First-principles data

Within B3LYP-D4/C-PCM, TS1 for Mo–O bond cleavage in MoO2(OH)-OMoO2OH (MoO3 cluster model) by aqueous HF2⁻ (2 further explicit waters, etchant at 1 mol/L, a path on which the metal first binds the new group; at this point: Mo-F forms) is found to have an internuclear distance of the scissile Mo–O bond to the leaving group of 1.828 angstrom, a magnitude of the unstable-mode frequency of 74 cm^-1, a molybdenum–fluorine separation along the forming bond of 2.927 angstrom and an attack angle relative to the bond to the leaving group of 77 deg.
an isolated Al adatom on W(110) under 3% biaxial tensile strain was studied in r2SCAN+rVV10 (remark: not checked against measurements), where its Ea for hopping along the fast-diffusion direction equals 0.622 eV.
An O atom (bonded to 1 Ga and 2 Zn; 3.26 Å from the defect) at an O vacancy holding one H (charge -1; as H on metal; the missing O was bonded to 1 Ga and 3 Zn; nearest metals Zn at 1.7 Å, Ga at 1.7 Å, Zn at 1.8 Å, Zn at 2.1 Å and Zn at 3.7 Å) in amorphous Ga-Zn-O with Ga:Zn = 1:1 was studied in LAK on r2SCAN geometries (remark: such values missed their lab check; a learned potential made the glass; it may ionize in a larger cell; metals trap two of the electrons), where its ¹⁷O quadrupole coupling C_Q (eQV_zz/h) equals 2.17 MHz.
Within PBEsol, a stepped Ag(100) surface with a single Mn adatom at a close-packed step is found to have an E_step − E_terrace (adatom at the lower step edge) of -0.417 eV.
gaseous BH2Et (name: ethylborane) was studied in binary-encounter-Bethe (BEB) theory on Hartree-Fock orbitals with an ωB97M-V threshold (remark: this method missed its lab check), where its σ_max (total electron-impact ionization) equals 8.23 Å².
Within harmonic transition-state theory on RPBE//rev-vdW-DF2, the formation of Al(N(CH3)2)* and acac* from Al(N(CH3)2)(acac)* on the Al/Ru-terminated (110) facet of RuAl (acac: acetylacetonate) (remark: DFT didn't follow the whole path) is found to have a log10 of the forward rate constant in s⁻¹ at 200 °C of -2.5, a log10 of the forward rate constant in s⁻¹ at 300 °C of 0.1, a log10 of the forward rate constant in s⁻¹ at 400 °C of 2.0 and a log10 of the backward rate constant in site⁻¹ s⁻¹ at 300 °C and unit coverages of 8.3.
Ge on Si's site next to interstitial Li in alpha-quartz SiO2 in P3221 (charge 0, spin 1/2, about C1 symmetry, nucleus: O with 1 Si at 1.60 Å and 1 Ge at 1.81 Å, 1.81 Å from the atom with the most spin) was studied in PBEsol on HSE06 geometries (remark: this charge is never the stable one), where its ¹⁷O hyperfine coupling (Axx + Ayy + Azz)/3 equals -115 MHz, its anisotropic part b of the ¹⁷O hyperfine interaction (A∥ = a_iso + 2b) equals -27.2 MHz, its quadrupolar coupling constant χ of oxygen-17 equals -4.64 MHz and its net unpaired spin inside the atomic Voronoi polyhedron equals 0.168 electrons.
B on N's site next to N on B's site in h-BN in P63/mmc (at the measured lattice, charge +1, spin 1/2, about Cs symmetry, nucleus: B with 2 N at 1.38 to 1.41 Å and 1 B at 1.69 Å, 2.41 Å from the atom with the most spin) was studied in HSE06 (remark: in a test radical the isotropic part was over 25% off the all-electron value), where its boron-11 hyperfine tensor eigenvalue closest to zero equals -5.57 MHz, its boron-11 HFC principal value (second largest in magnitude) equals -7.66 MHz, its ¹¹B hyperfine tensor eigenvalue of largest magnitude equals -12.0 MHz and its core polarisation term of the ¹¹B isotropic HFCC equals -0.53 MHz.